| compound | symmetry | functional | shortest Mo–C distance [Å] | shortest Sc–C distance [Å] | shortest Sc–In distance [Å] |
|---|---|---|---|---|---|
| C1 In1 Mo1 Sc2 | P4/mmm | r2SCAN meta-GGA | 2.06 | 2.28 | 3.08 |